Calculated properties

formula & space group & case & functional & remark & result \\
\hline
TiCrAu$_{10}$ & Pmma & superlattice with 2/2 periodicity & PET-OMat-S (machine-learned potential) & - & arithmetic mean of the Voigt and Reuss shear moduli 26.92 GPa; E$_{Hill}$ 75.33 GPa; Hill-averaged Poisson ratio 0.399; aggregate compressional wave velocity V$_P$ 3.137 km/s; transverse elastic wave velocity in the polycrystal 1.284 km/s; elastic-constant Debye temperature T$_D$ 166.6 K \\
Mn$_2$Cu$_5$Ni$_5$ & Pmc2$_1$ & superlattice with 2/2 periodicity & MACE-MPA-0 (machine-learned potential) & - & arithmetic mean of the Voigt and Reuss shear moduli 58.23 GPa; E$_{Hill}$ 153.7 GPa; Hill-averaged Poisson ratio 0.319; aggregate compressional wave velocity V$_P$ 5.097 km/s; transverse elastic wave velocity in the polycrystal 2.626 km/s; elastic-constant Debye temperature T$_D$ 384.3 K \\
Ba$_2$TaNbO$_6$ & Pmma & superlattice with 2/2 periodicity & MACE-MPA-0 (machine-learned potential) & - & arithmetic mean of the Voigt and Reuss shear moduli 73.79 GPa; E$_{Hill}$ 191.5 GPa; Hill-averaged Poisson ratio 0.298; aggregate compressional wave velocity V$_P$ 5.841 km/s; transverse elastic wave velocity in the polycrystal 3.134 km/s; elastic-constant Debye temperature T$_D$ 429.8 K \\
Cu$_2$AuGaSe$_2$S$_2$ & P$\bar{4}$2m & superlattice with 2/2 periodicity & MACE-MPA-0 (machine-learned potential) & - & arithmetic mean of the Voigt and Reuss shear moduli 15.56 GPa; E$_{Hill}$ 43.14 GPa; Hill-averaged Poisson ratio 0.386; aggregate compressional wave velocity V$_P$ 3.747 km/s; transverse elastic wave velocity in the polycrystal 1.614 km/s; elastic-constant Debye temperature T$_D$ 195.6 K \\
Ti$_2$FeCoNi$_2$GaAl & Pmm2 & superlattice with 1/1 periodicity & SevenNet-0 (machine-learned potential) & - & arithmetic mean of the Voigt and Reuss shear moduli 30.77 GPa; E$_{Hill}$ 87.41 GPa; highest Γ-point phonon frequency of the simulation cell 306.1 cm⁻¹; Hill-averaged Poisson ratio 0.421; aggregate compressional wave velocity V$_P$ 5.649 km/s; transverse elastic wave velocity in the polycrystal 2.091 km/s \\
TaTiCo$_2$ & P4/mmm & superlattice with 1/1 periodicity & MACE-MPA-0 (machine-learned potential) & - & arithmetic mean of the Voigt and Reuss shear moduli 18.36 GPa; E$_{Hill}$ 53.35 GPa; Hill-averaged Poisson ratio 0.453; aggregate compressional wave velocity V$_P$ 4.549 km/s; transverse elastic wave velocity in the polycrystal 1.329 km/s; elastic-constant Debye temperature T$_D$ 187.8 K \\
Sc$_2$SeSF$_2$ & Pmm2 & superlattice with 3/3 periodicity & PET-MAD-S 1.6 (machine-learned potential) & - & arithmetic mean of the Voigt and Reuss shear moduli 52.57 GPa; E$_{Hill}$ 135.9 GPa; Hill-averaged Poisson ratio 0.293; aggregate compressional wave velocity V$_P$ 6.275 km/s; transverse elastic wave velocity in the polycrystal 3.396 km/s; elastic-constant Debye temperature T$_D$ 462.6 K \\
Fr$_2$ZnCdAs$_2$ & P$\bar{6}$m2 & superlattice with 2/2 periodicity & GGA-PBEsol & - & arithmetic mean of the Voigt and Reuss shear moduli 16.53 GPa; E$_{Hill}$ 41.83 GPa; C11 70.18 GPa; C12 31.45 GPa; C13 8.86 GPa; C33 43.78 GPa \\
Mg$_3$Cd$_3$Se$_2$Te$_4$ & Cm & - & PET-OMat-S (machine-learned potential) & - & arithmetic mean of the Voigt and Reuss shear moduli 14.01 GPa; E$_{Hill}$ 37.35 GPa; highest Γ-point phonon frequency of the simulation cell 270.4 cm⁻¹; Hill-averaged Poisson ratio 0.333; aggregate compressional wave velocity V$_P$ 3.508 km/s; transverse elastic wave velocity in the polycrystal 1.754 km/s \\
WCo$_4$Pt & F$\bar{4}$3m & - & EAM (force field) & - & arithmetic mean of the Voigt and Reuss shear moduli 79.62 GPa; E$_{Hill}$ 214.5 GPa; C11 317.3 GPa; C12 191.7 GPa; C44 93.30 GPa; highest Γ-point phonon frequency of the simulation cell 449.4 cm⁻¹ \\
Ni$_2$MnFe & P4/mmm & superlattice with 1/1 periodicity & PET-OMat-S (machine-learned potential) & not the ground state & arithmetic mean of the Voigt and Reuss shear moduli 70.35 GPa; E$_{Hill}$ 168.3 GPa; C11 116.2 GPa; C12 48.65 GPa; C13 97.13 GPa; C33 222.0 GPa \\
Cu$_3$FeSe$_2$S$_2$ & Cmm2 & superlattice with 1/1 periodicity & GGA-PBEsol & - & arithmetic mean of the Voigt and Reuss shear moduli 20.29 GPa; E$_{Hill}$ 52.03 GPa; highest Γ-point phonon frequency of the simulation cell 346.7 cm⁻¹; Hill-averaged Poisson ratio 0.282; aggregate compressional wave velocity V$_P$ 3.622 km/s; transverse elastic wave velocity in the polycrystal 1.994 km/s \\
Mo$_2$Fe$_3$Co$_2$Ni$_3$ & Pc & superlattice with 2/2 periodicity & MACE-MPA-0 (machine-learned potential) & - & arithmetic mean of the Voigt and Reuss shear moduli 72.52 GPa; E$_{Hill}$ 191.6 GPa; Hill-averaged Poisson ratio 0.321; aggregate compressional wave velocity V$_P$ 5.476 km/s; transverse elastic wave velocity in the polycrystal 2.811 km/s; elastic-constant Debye temperature T$_D$ 411.4 K \\
SrMg2Au & Cmcm & - & PET-MAD-S 1.6 (machine-learned potential) & - & arithmetic mean of the Voigt and Reuss shear moduli 19.63 GPa; E$_{Hill}$ 50.26 GPa; Hill-averaged Poisson ratio 0.280; aggregate compressional wave velocity V$_P$ 3.486 km/s; transverse elastic wave velocity in the polycrystal 1.927 km/s; elastic-constant Debye temperature T$_D$ 215.3 K \\
BaLiCuO$_2$ & Imma & superlattice with 1/1 periodicity & rigid-ion Morse (force field) & doubtful: it relaxed to a cell whose proportions differ from the given one's by over 8% & arithmetic mean of the Voigt and Reuss shear moduli 19.86 GPa; E$_{Hill}$ 52.72 GPa; highest Γ-point phonon frequency of the simulation cell 977.2 cm⁻¹; Hill-averaged Poisson ratio 0.327; aggregate compressional wave velocity V$_P$ 3.958 km/s; transverse elastic wave velocity in the polycrystal 2.007 km/s \\
Ag$_2$Au$_2$SnGeO$_4$ & C2 & superlattice with 1/1 periodicity & SevenNet-l3i5 (machine-learned potential) & - & arithmetic mean of the Voigt and Reuss shear moduli 15.75 GPa; E$_{Hill}$ 43.15 GPa; highest Γ-point phonon frequency of the simulation cell 550.4 cm⁻¹; Hill-averaged Poisson ratio 0.369; aggregate compressional wave velocity V$_P$ 2.966 km/s; transverse elastic wave velocity in the polycrystal 1.350 km/s \\